Simulation summary

ordered MoSi1.5Ge0.5 (space group No. 38) | r2SCAN meta-GGA | lattice parameter along the a axis: 4.573 Å | cell length b: 4.574 Å | lattice parameter c: 7.913 Å | density: 6.998 g/cm3 | nearest-neighbor distance averaged over all atoms: 2.599 Å | minimum interatomic distance: 2.572 Å
Ag2ZnSiO4 (space group No. 82), (100) face, 12.4 Å thick film | r2SCAN meta-GGA | calculated min. direct gap: 1.022 eV
Ge3Si2 (space group I41/amd), (001) surface, 20.9 Å film, hydrogen-capped | DFT-LDA | ionization potential (IP): 4.63 eV
Sr2Cu4AlGe3 (space group P-4m2), neutral Ge vacancy (4-fold site), 30-atom cell, from the pure elements | optPBE-vdW (remark: doubtful: it includes the strain energy of another functional's geometry) | E_form: 1.74 eV
Sr2Pd4ZnP3 (space group No. 21), point defect Au_Pd (site 1 of 3), substituted fraction x = 1/12 | HSE06 hybrid DFT | electronic DOS in a window of about ±0.4 eV centered on the Fermi energy: 0.343 states/eV per atom
Al2TeSe4 (space group No. 87), neutral point defect V_Al, 28-atom supercell | r2SCAN meta-GGA (remark: doubtful: the moment doesn't fit the electron count, so bands are partly filled on this k-mesh) | net spin magnetic moment per cell: 1.393 Bohr magnetons | maximum local spin moment: 0.088 Bohr magnetons
Sc3SiTe2 (space group C2/m), (010) surface, 12.0 Å film | SG4 | workfunction: 3.64 eV
NdAlH6 (space group R-3m), (11-20) surface, 6.3 Å film | DFT (PBEsol) | maximum local spin moment: 2.882 Bohr magnetons